Calculated properties

decomposition of surface-bound CH₃C(CH₂)(CH₃)N to surface-bound CH₃C(CH₂)CH₃ and nitrogen adatom on W(110) | RPBE//rev-vdW-DF2 | forward barrier Ea,fwd, referenced to the adsorbed reactant: 0.74 eV